Simulation summary

hybrid DFT (HSE06) run on Zn2SnGeAs4 in I-4, (100) surface, 11.5 Å film finished: calculated smallest direct gap = 1.073 eV
hybrid DFT (HSE06) run on MgAgCl3 in R-3, (11-20) surface, 13.0 Å film finished: calculated smallest direct gap = 4.375 eV
hybrid DFT (HSE06) run on BaZnP(010) surface in C2/m, slab thickness = 12.5 Å finished: calculated smallest direct gap = 0.485 eV
DFT (LDA) run on RbInPo in Cmcm, (110) surface, 8.9 Å film finished: calculated smallest direct gap = 0.693 eV
hybrid DFT (HSE06) run on RbK2P(110) surface in Fm-3m, slab thickness = 8.4 Å finished: calculated smallest direct gap = 0.580 eV
DFT-PBEsol run on Ca2ZrSnS6(010) surface in P2_1/c, slab thickness = 14.0 Å finished: calculated smallest direct gap = 0.979 eV
GAM run on NaPSe3 in C2/m finished: calculated smallest direct gap = 1.590 eV
hybrid DFT (HSE06) run on Cu2GaAsSe4(100) surface in I-42m, slab thickness = 14.2 Å finished: calculated smallest direct gap = 0.485 eV
OFR2 run on BaNiO3 in P6_3mc finished: calculated smallest direct gap = 1.434 eV
hybrid DFT (HSE06) run on Ca2Cu2PAs in P-6m2, (11-20) surface, 4.1 Å film finished: calculated smallest direct gap = 1.665 eV
PBEsol+D3(BJ) run on B2NP in P-4m2, (100) surface, 13.0 Å film (remark: doubtful: the gap is so narrow that the bands may be crossed or inverted) finished: calculated smallest direct gap = 0.861 eV
hybrid DFT (HSE06) run on Ga2NP(010) surface in Cm, slab thickness = 7.0 Å finished: calculated smallest direct gap = 1.570 eV
hybrid DFT (HSE06) run on Cu2HgIn2S5(010) surface in Cm, slab thickness = 5.9 Å finished: calculated smallest direct gap = 0.640 eV
HSE12s run on InSbSe2(10-10) surface in R-3m, slab thickness = 9.6 Å finished: calculated smallest direct gap = 0.429 eV
GAM run on RaPbTeO6 in P312, (11-20) surface, 8.3 Å film finished: calculated smallest direct gap = 1.479 eV
LAK run on Ge2Si3 in C2/c, (110) surface, 9.4 Å film, hydrogen-capped finished: calculated smallest direct gap = 2.642 eV